Mn5FeGa2 [P-4m2] / r2SCAN / density ρ 7.46 g/cm^3 / energy above the convex hull of competing phases 21 meV/atom / cohesive energy 3.45 eV atom⁻¹ / Fermi-level density of states 0.45 per eV per atom
V13O16 [I-43m] / r2SCAN / density ρ 5.16 g/cm^3 / cohesive energy 6.14 eV atom⁻¹ / Fermi-level density of states 0.272 per eV per atom